TASK gives interstitial O near the interface of amorphous Al2O3 on bixbyite In2O3(001) (0.4 Å into the amorphous Al2O3 from interface 2, bonded to 2 Al + 1 In at charge +2, bonded to 4 Al at charge -2) (remark: one site in one model; one charge is only metastable; the glass itself may hold the carrier; the defect moves or rebonds away from this site; its depth differs with its charge; the same calculation in HSE06 missed its lab check) an ε(+1/0) relative to the valence band maximum of bixbyite In2O3 of 0.10 eV.